Calculated properties

B3LYP-D4/C-PCM with 12 explicit outer waters gives aqueous [CaF(H2O)7]⁺ (dodecahedral, singlet) a mean Ca–F bond distance of 2.392 Å, an average calcium–water bond length of 2.525 Å, a number of hydrogen bonds donated to outer-sphere water molecules of 14 and a number of H-bonds accepted from outer-shell waters of 8.